PET-OMat-S (machine-learned potential) predicts that a (101) slab of Al3PtRu2 (P4/mmm) (t_film = 11.4 Å) has a surface energy per unit area of 2.28 J/m^2.
HSE06 hybrid DFT predicts that the (10-11) surface of Pd4Ag (R-3m) (7.1 Å film) (remark: doubtful: it includes the strain energy of another functional's geometry) has a surface energy per unit area of 1.38 J/m^2.
r2SCAN meta-GGA predicts that a (110) slab of AlTlFr2F6 (Fm-3m) (t_film = 6.4 Å) has a surface energy per unit area of 0.26 J/m^2.
PET-OMat-S (machine-learned potential) predicts that the (001) surface of NbMo2 (I4/mmm) (19.1 Å film) has a surface energy per unit area of 3.50 J/m^2.